Computed values

Crystal; Space group; Case; Method; Remark; Result
NaZr2AsTe2; R-3m, no. 166; (11-20) slab, film thickness 5.9 Å; DFT-PBEsol; -; E_vac − EF 3.94 eV
MgAg2Sn; P4/mmm; -; DFT-r2SCAN; -; "a 4.298 angstrom; cell length c 4.206 angstrom"
Sc3Ir6Al2Ga19; P1, no. 1; pair arrangement: intermediate; DFT-r2SCAN; -; shortest Al···Al pair distance d_min 4.075 angstrom
Sr2CaNi7B2; C2/m, no. 12; Cu incorporated on the Ni sublattice (6-fold site), substitution level 1/21; BEEF-vdW; doubtful: it includes the strain energy of another functional's geometry; ΔE_sub 0.05 eV